Calculated properties

compound & case & method & remark & result \\
\hline
a-HfO₂ with an OH site density of 6.7 sites/nm² & reaction [C6H6N]* + GaCl3 → Cl* + [C6H6N]GaCl2 at a full inhibitor layer of aniline (bound by aniline + OH* → C6H6N* + H2O; 4.2 per nm²), 1.19 nm² supercell & rev-vdW-DF2//r2SCAN+rVV10 & not checked against measurements; from a constrained structure, not a true saddle; one patch of a glass that a learned potential made; the top may be a constrained point on the way into the layer & energy of the transition state with respect to the separated reactants 0.02 eV \\
amorphous Si3N4 with 4.3 NH2 and 4.3 NH per nm² & reaction Ru(tmm)(CO)3 → Ru(tmm)(CO)2* + CO (Ru(tmm)(CO)3 = tricarbonyl(trimethylenemethane)ruthenium) at a full inhibitor layer of pinacolborane (bound by HBpin + H* → BC6H12O2* + H2; 1.7 per nm²), less one molecule per cell,, 1.16 nm² cell & ωB97M-V//r2SCAN+rVV10 & not checked against measurements; an unconfirmed saddle; its edge-sharing tetrahedra may be unusually reactive; one patch of a glass that a learned potential made; the slab has a lower form & energy of the transition state with respect to the separated reactants 0.82 eV; activation energy from the adsorbed state 1.72 eV; shift of the transition-state energy by the inhibitor, inhibited less uninhibited surface, each at its best site -0.03 eV \\